DFT (PBEsol) gives TiCoCu in I4mm, tetragonal ((001) plane strained biaxially by +1.6%) a magnetic moment of 0.12 μB per atom.

PET-MAD-S 1.6+D3(BJ) (machine-learned potential) predicts that Al7P2As3Sb2 in R3m has a volume of 23.6 Å³ per atom.

evGW0@r2SCAN gives Ba3ZnO4 in Amm2, orthorhombic a theoretical band gap of 2.77 eV.

DFT (PBEsol) predicts that Cu2ZnSiSSe3 in P1, triclinic has a formation energy of -0.44 eV per atom.